Simulation summary

With DD-PBE0 on HSE06 geometries, we obtain for Fe_Ga–F_N in GaN (charge +1, spin 2, about Cs symmetry, nucleus: Ga with 4 N at 1.91 to 1.96 Å, 3.22 Å from the atom with the most spin, mean of 2 alike) a ⁶⁹Ga nuclear quadrupole coupling eQV_zz/h of 7.93 MHz and an integrated spin magnetization in the atom's Voronoi volume of 0.011 electrons.
With PBEsol on HSE06 geometries, we obtain for Ca_Ga–Al_Ga in β-Ga2O3 in #12 (charge +1, spin 1, on the Ga site with 6 O at a mean 2.00 Å and the Ga site with 6 O at a mean 2.00 Å, about C1 symmetry, nucleus: Ga with 4 O at 1.80 to 1.90 Å, 1.9 Å from the atom with the most spin) a ⁶⁹Ga nuclear quadrupole coupling eQV_zz/h of 27.1 MHz and an integrated spin magnetization in the atom's Voronoi volume of -0.003 electrons.